Simulation summary

At the HSE06 (partly with r2SCAN force constants) + T-matrix and Boltzmann transport level, the aluminum interstitial (Al_i) in diamond cubic Si in Fd-3m (q = +2, S = 1/2, n_def = 1 × 10²⁰ cm⁻³, no scattering by free electrons or holes) (remark: the same calculation in r2SCAN missed its lab check on dopants that give free carriers; leaves out scattering by the defect's spin or reorientation) shows an avg. phonon-defect relaxation rate 1/τ_def (f = 1 THz) of 0.034 ns⁻¹, an avg. phonon-defect relaxation rate 1/τ_def (f = 1.5 THz) of 0.21 ns⁻¹, an avg. phonon-defect relaxation rate 1/τ_def (f = 2 THz) of 0.91 ns⁻¹, an avg. phonon-defect relaxation rate 1/τ_def (f = 3 THz) of 19 ns⁻¹, an avg. phonon-defect relaxation rate 1/τ_def (f = 4 THz) of 78 ns⁻¹ and an avg. phonon-defect relaxation rate 1/τ_def (f = 6 THz) of 66 ns⁻¹.
According to PBEsol on r2SCAN geometries, vacancy-mediated migration of chromium in hexagonal HfB2 in P6/mmm (substitutional on the Hf site, paired with V_Hf) has a m_Cr at the TS of 0.46 μ_B.
At the GGA-PBEsol level, the band of the bend of OH bonded to two Hf (the lower in wavenumber of 2 such; one mode per cell) at the reacting site before the step N-H* + SiMe3(NMe2) → N-SiMe3* + HNMe2 on monoclinic HfO2(001) after amination, bearing bridging NH2 at 3.8 nm⁻² and bridging OH at 3.8 nm⁻² (supercell cross-section 1.1 nm²) (remark: not checked against measurements) shows an absolute IR intensity A per cell (E-field perpendicular to the surface) of 10 km/mol.
According to r²SCAN, an O atom (bonded to 4 In; 3.37 Å from the defect) at an O vacancy (charge +2; the missing O was bonded to 4 In; nearest metals In at 2.1 Å, In at 2.4 Å, In at 2.6 Å, In at 3.1 Å and In at 3.1 Å) in amorphous In-Zn mixed oxide with a molar In-to-Zn ratio of 5:1 (remark: not checked against measurements; a learned potential made the glass; without the cell's charged background, about 0.2 eV higher per unit of positive charge; with the core hole its sign may differ) has a ΔE_B(O 1s, initial state) with respect to the pristine-film O average of -0.03 eV and a defect-induced initial-state shift in the O 1s binding energy of the same atom of 0.28 eV.
At the rev-vdW-DF2//r2SCAN+rVV10 level, BCl3 adsorbed on α-quartz SiO2(0001) with 9.7 F per nm² (coverage 0.70 per nm², intact) (remark: not checked against measurements) shows an adsorption energy, defined as E(adsorbate/surface) − E(surface) − E(free adsorbate) of -0.22 eV.
According to harmonic transition-state theory on rev-vdW-DF2, Rh(CH2CHCH2)3* dissociation into Rh(CH2CHCH2)2* and CH2CHCH2* on I-precovered Rh(111) (3.8 I/nm²) (cell cross-section 1.57 nm^2) (remark: this method missed its lab check on clean surfaces' barriers; any barrier to entering the layer is left out; only an estimate, as no saddle converged) has a log10 of the reactive sticking coefficient at 300 °C, neglecting site blocking by the layer of 0.0.
According to HSE, Ca on Al's site next to Ca on Al's site in alpha-Al2O3 in R-3c (charge -1, spin 1/2, about C1 symmetry, nucleus: Al with 6 O at 1.85 to 1.98 Å, 2.76 Å from the atom with the most spin) (remark: the isotropic part lacks core polarization) has a ²⁷Al principal hyperfine constant A_ii (smallest in magnitude) of -9.77 MHz, an intermediate-magnitude principal component of A(²⁷Al) of -11.5 MHz and a principal ²⁷Al hyperfine coupling of largest magnitude of -12.3 MHz.
According to HISS, palladium substituting for aluminum (PdAl) in wurtzite AlN in P63mc (total magnetic moment 1 μB for q = -2 and 0 μB for q = -3) (remark: the carrier changes its orbital on the way; such barriers missed their lab check, and real ones can be far lower) has a classical electron capture barrier at charge -2 from the configuration coordinate diagram of 0.16 eV and a Marcus activation energy for electron capture by the defect in charge state -2 of 0.09 eV.
At the r2SCAN ΔSCF on r2SCAN+rVV10 geometries level, a surface Zr atom (bonded to 6 O, and to Cl of the adsorbate; 1.3 Å below the adsorbate-free surface's top heavy atom; one of 3 alike) beside reacted SiMe2Cl2 (split into C2H6ClSi (on O and Zr) and Cl (on Zr)) on bare monoclinic ZrO2(-111) (coverage 0.75 per nm²) (remark: its lab check passed, but had no case like this; other products may be lower; less sure for a transition metal in a compound) shows a ΔBE(Zr 3d5/2) vs. the substrate peak of 0.08 eV, a Zr 3d5/2 XPS shift due to initial-state effects, measured from the substrate's own peak of 0.08 eV and a relaxation contribution to the Zr 3d5/2 chemical shift with respect to the substrate peak of 0.00 eV.
According to G0W0@ωB97X-D3(BJ)//ωB97X-D3(BJ), gaseous GaMe2(OtBu) (name: (tert-butoxo)dimethylgallium) (remark: not checked against measurements) has a binding energy of occupied level 14, counted from the highest, with levels of like energy grouped of 22.2 eV, a binding energy of occupied level 15, counted from the highest, with levels of like energy grouped of 22.3 eV, a binding energy of occupied level 16, counted from the highest, with levels of like energy grouped of 24.4 eV, a binding energy of occupied level 17, counted from the highest, with levels of like energy grouped of 25.7 eV, a binding energy of occupied level 18, counted from the highest, with levels of like energy grouped of 25.7 eV and a binding energy of occupied level 19, counted from the highest, with levels of like energy grouped of 29.8 eV.
According to B3LYP-D4/C-PCM, the third transition state in the aqueous cleavage of the Si-C bond of SiF3-CH2Si(OH)3 (a cluster model of SiC or SiCO) by F⁻ (3 further explicit waters, etchant at 1 mol/L, associative path; at this point: Si-C breaks and H transfer) has a d(Si–C) for the bond to the leaving group of 2.151 angstrom and a magnitude of the imaginary frequency ν‡ of 1450 cm^-1.
At the PBEsol on HSE06 geometries level, an oxygen–oxygen defect pair (O_i–O_i) in cubic Y2O3 (charge +1, spin 1/2, about C1 symmetry, nucleus: O with 4 Y at 2.22 to 2.35 Å, 2.95 Å from the atom with the most spin) shows an isotropic ¹⁷O hyperfine constant A_iso of -1.89 MHz, an A_dip(¹⁷O) (A∥ = A_iso + 2A_dip) of -4.48 MHz, a C_Q(¹⁷O) of 0.85 MHz and a spin density integrated over the atom's Voronoi cell of 0.028 electrons.
According to LAK on r2SCAN geometries, an O atom (bonded to 2 Ga and 1 Zn; to 2 Ga and 2 Zn without the defect; 1.80 Å from the defect) at an O vacancy holding two H (charge +2; as one H on metal and a hydroxyl; the missing O was bonded to 2 Ga and 1 Zn; nearest metals Ga at 1.6 Å, Zn at 2.7 Å, Ga at 2.8 Å, Ga at 2.8 Å and Ga at 3.1 Å) in amorphous In-Ga-Zn-O (In:Ga:Zn = 1:2:1) (remark: such values missed their lab check; a learned potential made the glass; the sign means little, as η is near 1) has a C_Q(¹⁷O) of -3.65 MHz.
At the HSE level, a near-interface Ge vacancy in a pseudomorphic Si0.5Ge0.5/Si(001) heterostructure (7.7 Å from interface 1 on the Si0.5Ge0.5 side, at a site with 3 Ge and 1 Si nearest neighbours) (remark: one site in one model; a nearby site is lower; a lower state of another sort isn't counted; the defect moves or rebonds away from this site; this method missed its lab check) shows a -1/-2 CTL relative to the Si0.5Ge0.5 VBM of 0.40 eV, an energy from the -1/-2 defect transition level up to the Si0.5Ge0.5 CBM of 0.34 eV, a trap energy E_T − E_V for the -1/-2 transition, referenced to the Si valence band of 0.91 eV and an E_C − E_t (-1/-2, Si) of 0.22 eV.
According to PBEsol on HSE06 geometries, an O vacancy (charge -2; 4.2 Å into the amorphous ZrO2 from the interface; nearest its centre are Zr at 2.0 Å, Zr at 2.1 Å and O at 2.2 Å) in a stack of amorphous ZrO2 on amorphous Al2O3 (remark: atoms' shifts narrowly missed their lab check; one small model of the interface) has an initial-state Zr 3d BE with the defect minus that without it, for one atom 2.9 Å from the defect center of -0.44 eV, an initial-state O 1s BE with the defect minus that without it, for one atom 3.0 Å from the defect center of -0.20 eV, an initial-state O 1s BE with the defect minus that without it, for one atom 3.1 Å from the defect center of -0.06 eV, an initial-state ΔBE(O 1s) due to the defect (single atom, 3rd highest ΔBE of 3 site types 3.2 Å from defect center) of -0.26 eV, a defect-induced O 1s core-level binding energy shift (initial-state approximation, single atom at 3.2 Å from the defect centre, 2nd highest in value of 3 groups there) of -0.18 eV and a defect-induced O 1s core-level binding energy shift (initial-state approximation, single atom at 3.2 Å from the defect centre, highest-valued of 3 groups there) of -0.06 eV.
At the r²SCAN level, vacancy-mediated migration of lithium in cubic AuAl2 in Fm-3m (substitutional on the Al site, paired with V_Al) shows a Bader charge on Li in the most stable configuration of 0.86 e, a m_Li, lowest-energy state of 0 μ_B, a ΔV_rel (ground state) of -2.2 Å3, a minimum Li-Au distance in the ground state of 2.64 angstrom and a minimum Li-Al distance in the ground state of 2.98 angstrom.
According to r2SCAN+rVV10//rev-vdW-DF2, Si2H6 adsorbed on Si-terminated tetragonal MoSi2(112) precovered with 14.5 F per nm² (1.24 nm² cell) (remark: the same calculation in rev-vdW-DF2 missed its lab check on clean surfaces; the surface itself rearranges; the layer rearranges into a lower form than its reference; may include a further rebuilding of the surface) has an energy of adsorption (negative = exothermic) of -0.49 eV and a ΔE_ads relative to the clean surface (positive = weaker adsorption) of -0.11 eV.
According to HSE, an O vacancy with 2 N in place of 2 O beside it near the interface of amorphous Al2O3 on β-Ga2O3(-201) (1.1 Å from interface 1 on the amorphous Al2O3 side) (remark: one site in one model; involves a charge at which two N have bonded as N2 or its anion; the defect moves or rebonds away from this site) has a net spin magnetic moment in charge state +3 of 1 μ_B and a largest Hirshfeld atomic magnetic moment, on N, in charge state +3 of 0.60 μ_B.
At the binary-encounter-Bethe (BEB) theory on G0W0 levels//ωB97X-D3(BJ) level, gaseous Se(CF3) (name: (trifluoromethyl)selenium) (remark: not checked against measurements) shows a total electron ionization cross section at 100 eV of 8.63 Å², a total electron ionization cross section at 200 eV of 7.41 Å², a total electron ionization cross section at 500 eV of 4.68 Å² and a total electron ionization cross section at 1000 eV of 2.93 Å².
At the r2SCAN+rVV10//rev-vdW-DF2 level, adsorbed Co(CH3N(CH3)CH2CHN(CH3)CH3) fragment on the mixed Co–Si-terminated (110) facet of CoSi2 (remark: the same calculation in rev-vdW-DF2 missed its lab check) shows a formation energy taking Co(s), CH4(g), NH3(g) and H2(g) as the reference states of 4.13 eV.
According to HSE06 on r2SCAN geometries, a Ga atom (bonded to 4 O; 3.59 Å from the defect) at an O vacancy (charge 0; the missing O was bonded to 4 Zn; nearest metals Zn at 1.6 Å, Zn at 1.8 Å, Zn at 1.8 Å, Zn at 2.9 Å and Zn at 3.1 Å) in amorphous In-Ga-Zn oxide (In:Ga:Zn = 1:3:6) (remark: such values missed their lab check; a learned potential made the glass) has a ⁷¹Ga quadrupole coupling constant (C_Q) of 17.2 MHz.
According to HSE06 on r2SCAN geometries, a Zn atom (bonded to 4 O; 3.31 Å from the defect) at interstitial H (charge -1; as H on metal; nearest metals Zn at 1.6 Å, Ga at 2.6 Å, Zn at 2.7 Å, Zn at 3.0 Å and Ga at 3.0 Å) in amorphous Ga-Zn oxide (Ga:Zn = 1:5) (remark: such values missed their lab check; a learned potential made the glass; usually not the lowest form at this charge; includes a lasting rearrangement of the glass) has a C_Q(⁶⁷Zn) of 16.4 MHz.
According to DD-r2SCAN, an oxygen vacancy (VO) in rutile GeO2 in P42/mnm (total magnetic moment 0 μB for q = +2 and 1 μB for q = +1) (remark: one charge is never the lowest (negative U)) has a generalized coordinate change ΔQ, charge states +2/+1 of 2.35 amu^½ Å and a maximum atomic displacement between charge states +2 and +1 of 0.24 angstrom.
According to r²SCAN, an additional S atom in a-W2N (one cell, deepest site, nearby atoms: W (2.31, 2.37, 2.46, 2.47, 2.53 Å), ZPE omitted) (remark: not checked against measurements; the glass itself settled at a site, which makes this unsure; a cell of the glass isn't fully settled; a most stable site has a host atom moved to another place, and a lower one may have been missed; a learned potential made the glass) has a dissolution energy per atom from gaseous triplet S2 at the most stable site of -1.93 eV.
At the B3LYP-D4/C-PCM with 12 explicit outer waters level, the aqueous [Bi(C4H3O6)(H2O)3] complex (roughly octahedral, singlet, ligand bound by 1 alcohol O and 2 carboxyl O, protonated at alcohol O; ligand, in any protonation state: L-tartrate) shows a mean d(Bi–O_alcohol) of 2.210 angstrom, an average bond distance between Bi and the carboxyl O of the ligand of 2.379 angstrom, an average Bi–O_w bond distance of 2.530 angstrom, a number of hydrogen bonds donated to outer-sphere water molecules of 5 and a number of HOH···solute hydrogen bonds from the outer waters of 6.
At the HSE level, a near-interface V_O–F defect in the Al2O3/In0.5Ga0.5As(110) stack (0.3 Å deep in amorphous Al2O3, taking interface 1, its contact with the top (110) face of In0.5Ga0.5As, as the origin) (remark: one site in one model) shows a net spin magnetic moment in charge state +1 of 0.00 μ_B, a shortest interatomic distance from the F atom to a bonded neighbour, Al, charge state +1 of 1.787 angstrom and an intrinsic atomic orbital (IAO) partial charge of F in charge state +1 of -0.48 e.
At the DD-PBE0 on HSE06 geometries level, calcium substituting for tin (CaSn) in rutile SnO2 (charge -1, spin 1/2, about Cs symmetry, nucleus: Sn with 6 O at 1.99 to 2.08 Å, 4.77 Å from the atom with the most spin) (remark: the isotropic part lacks core polarization) shows an isotropic ¹¹⁹Sn hyperfine coupling constant A_iso of 12.8 MHz and an anisotropic ¹¹⁹Sn hyperfine coupling constant b (A∥ = a + 2b) of 0.25 MHz.
At the ωB97M-V//r2SCAN+rVV10 level, the etch step (*N)2(*NH)Si(NH2) + HF(g) + H2O(g) → (*N)(*NH)SiF(NH2) + *NH + H2O(g) (HF breaking the Si-N back bond (to *N), with H2O as the proton's relay) on Si3N4(0001) (β phase) covered by NH2 at 6.0 per nm² and NH at 6.0 per nm² (1.50 nm^2 surface supercell) (remark: r2SCAN+rVV10 missed its lab check on barriers) shows an activation energy from the adsorbed state of 2.33 eV, a transition state energy with respect to the separated reactants of 1.02 eV and a backward barrier from the adsorbed product state of 0.88 eV.
According to LAK ΔSCF on r2SCAN geometries, a Ga atom (neighbours O at 1.81, 1.84, 1.84 and 1.89 Å; nearest metal Zn at 2.74 Å) in amorphous Ga-Zn mixed oxide with a molar Ga-to-Zn ratio of 1:2 (defect-free quenched configuration #4) (remark: not checked against measurements; a learned potential made the glass) has a Ga 2p chemical shift in binding energy, referenced to the average of all Ga sites in the defect-free film of -0.12 eV.
According to r²SCAN, cubic PtAl2 in Fm-3m (fluorite structure, uniaxial compression along [100], other stress components relaxed) (remark: past the first instability in r2SCAN) has a d_min(Al–Al) at peak stress (neighbor pairs of the unstrained lattice) of 2.06 angstrom, a length of the longest original Al–Al bond at the stress maximum of 3.31 angstrom, a smallest platinum–aluminum separation at maximum stress between atoms that were neighbours at zero strain of 2.56 angstrom and a max. Pt-Al interatomic distance at max. stress (zero-strain neighbor list) of 2.56 angstrom.
According to ωB97M-V//ωB97X-D3(BJ), the reaction of SiF4 with SiHCl3 to form SiCl3SiF3 and HF in the gas phase (remark: not checked against measurements) has a 298 K activation enthalpy for the singlet channel measured from the separated-reactant asymptote of 310.2 kJ mol⁻¹.
According to DD-PBE0 on HSE06 geometries, a zinc–magnesium defect pair (ZnGa–MgGa) in zinc-blende GaP in F-43m (charge -1, spin 1/2, about Cs symmetry, nucleus: Mg with 4 P at 2.45 to 2.52 Å, part of the defect, 2.52 Å from the atom with the most spin) (remark: probably depends on the cell's size; the isotropic part lacks core polarization) has an isotropic part of the ²⁵Mg hyperfine tensor of 1.40 MHz and an anisotropic ²⁵Mg hyperfine coupling constant b (A∥ = a + 2b) of -1.08 MHz.